Calculated properties

crystal, system, theory, remark, result
"a free-standing (111) film of 5 cation layers cut from cubic (fluorite, Fm-3m) CeO2", with 3 HCl taken up on each face per 51 Å² cell, r²SCAN+rVV10, not checked against measurements, "mean Bader charge of the cations in cation layer 1, counted inward from the surface and averaged over the two faces 2.37 e; mean Bader charge of the cations in cation layer 2, counted inward from the surface and averaged over the two faces 2.39 e; mean Bader charge of the cations in cation layer 3, counted inward from the surface and averaged over the two faces 2.39 e"
free-standing (001) slab of tetragonal (P42/nmc) Hf0.5Zr0.5O2 with 6 cation layers, "Miller indices referred to a 3.6 × 3.6 × 5.2 Å cell, alternating Hf and Zr planes, 1 HF adsorbed per 26 Å² cell on each surface", r²SCAN+rVV10, "not checked against measurements; the film left that phase as it relaxed, and what it became depends on the search; sensitive to the arrangement of H", mean cation Bader charge Q_B in cation layer 1 from the higher-vacuum-level side 2.66 e; mean cation Bader charge Q_B in cation layer 2 from the higher-vacuum-level side 2.66 e; mean cation Bader charge Q_B in cation layer 3 from the higher-vacuum-level side 2.66 e; mean cation Bader charge Q_B in cation layer 4 from the higher-vacuum-level side 2.66 e; mean cation Bader charge Q_B in cation layer 5 from the higher-vacuum-level side 2.66 e; mean cation Bader charge Q_B in cation layer 6 from the higher-vacuum-level side 2.67 e
a free-standing (201) film of 8 cation layers cut from antipolar orthorhombic (Pbca) HfO2, "indexed on a 10.0 × 5.2 × 5.0 Å cell, with 3 H2O taken up on each face per 74 Å² cell", r²SCAN+rVV10, not checked against measurements; sensitive to the arrangement of H, mean cation Bader charge Q_B in cation layer 1 from the higher-vacuum-level side 2.63 e; mean cation Bader charge Q_B in cation layer 2 from the higher-vacuum-level side 2.66 e; mean cation Bader charge Q_B in cation layer 3 from the higher-vacuum-level side 2.66 e; mean cation Bader charge Q_B in cation layer 4 from the higher-vacuum-level side 2.66 e; mean cation Bader charge Q_B in cation layer 5 from the higher-vacuum-level side 2.66 e; mean cation Bader charge Q_B in cation layer 6 from the higher-vacuum-level side 2.66 e
substrate-free alpha-Ga2O3 film (R-3c corundum) with (10-10) orientation and 9 layers of cations, "clean slab, indexed to a 5.0 × 5.0 × 13.4 Å bulk cell", r²SCAN+rVV10, not checked against measurements, "mean Bader charge of the cations in cation layer 1, counted inward from the surface and averaged over the two faces 1.86 e; mean Bader charge of the cations in cation layer 2, counted inward from the surface and averaged over the two faces 1.96 e; mean Bader charge of the cations in cation layer 3, counted inward from the surface and averaged over the two faces 1.97 e; mean Bader charge of the cations in cation layer 4, counted inward from the surface and averaged over the two faces 1.97 e; mean Bader charge of the cations in cation layer 5, counted inward from the surface and averaged over the two faces 1.98 e"
a free-standing (0001) film of 6 cation layers cut from wurtzite (P63mc) ZnO, "2×2 cell, with 4 × (Cl⁻ added on the positive face and H⁺ added on the negative face) per 36 Å² cell", r²SCAN+rVV10, not checked against measurements, average cation Bader charge in cation layer 1 (counted from the positive polar surface) 1.26 e; average cation Bader charge in cation layer 2 (counted from the positive polar surface) 1.27 e; average cation Bader charge in cation layer 3 (counted from the positive polar surface) 1.27 e; average cation Bader charge in cation layer 4 (counted from the positive polar surface) 1.27 e; average cation Bader charge in cation layer 5 (counted from the positive polar surface) 1.27 e; average cation Bader charge in cation layer 6 (counted from the positive polar surface) 0.97 e
free-standing brookite TiO2(010) slab with 6 cation layers, "hkl in the 9.2 × 5.4 × 5.1 Å cell setting, 2 H2O/47 Å² adsorbed on each face", r²SCAN+rVV10, not checked against measurements, "mean Bader charge of the cations in cation layer 1, counted inward from the surface and averaged over the two faces 2.31 e; mean Bader charge of the cations in cation layer 2, counted inward from the surface and averaged over the two faces 2.34 e; mean Bader charge of the cations in cation layer 3, counted inward from the surface and averaged over the two faces 2.35 e"
a free-standing (210) film of 8 cation layers cut from antipolar orthorhombic (Pbca) ZrO2, "indexed on a 10.1 × 5.3 × 5.1 Å cell, with 3 H2O taken up on each face per 74 Å² cell", r²SCAN+rVV10, not checked against measurements, "mean Bader charge of the cations in cation layer 1, counted inward from the surface and averaged over the two faces 2.66 e; mean Bader charge of the cations in cation layer 2, counted inward from the surface and averaged over the two faces 2.69 e; mean Bader charge of the cations in cation layer 3, counted inward from the surface and averaged over the two faces 2.68 e; mean Bader charge of the cations in cation layer 4, counted inward from the surface and averaged over the two faces 2.68 e"